DFT results

Calculations on IrPdSi$_{2}$ (space group Pmn2$_{1}$) with optB88-vdW yield a density of states within about 0.2 eV of the Fermi level of 0.187 states/eV per atom. Calculations on KNa$_{2}$Au$_{3}$SbP (space group R3m) with DFT-LDA yield a formation energy of -0.40 eV/atom. With DFT (r2SCAN), we obtain for Ga$_{3}$Al$_{2}$PAs$_{4}$ (space group R3m) (uniaxially strained by -2.4% along [11$\bar{2}$0], zero transverse strain) an energy relative to the unstrained cell of 6.220 meV/atom and a uniaxial stress, positive in tension of -3.804 GPa. Calculations on Cd$_{5}$HgS$_{4}$Te$_{2}$ (space group P1) with DFT (PBEsol) yield a formation energy of -0.47 eV/atom.